TiRhP (space group P31m)
functional: r2SCAN
lattice constant a: 6.250 Å
lattice constant c: 3.654 Å

Hf1 N3 Nb1 Ti1 (space group P3m1)
functional: r2SCAN
lattice constant a: 3.114 Å
lattice constant c: 7.604 Å
density: 9.396 g/cm³
mean distance to the nearest neighbour: 2.176 Å
shortest distance between two atoms: 2.110 Å

Ge1 Hf1 N4 Si1 (space group Cm)
functional: r2SCAN
lattice constant a: 10.02 Å
lattice constant b: 5.952 Å
lattice constant c: 6.119 Å

Cd2 Hg1 Mg1 Te4 (space group R3m)
functional: HSE06
lattice constant a: 4.628 Å
lattice constant c: 45.22 Å
density: 5.703 g/cm³
mean distance to the nearest neighbour: 2.825 Å
shortest distance between two atoms: 2.802 Å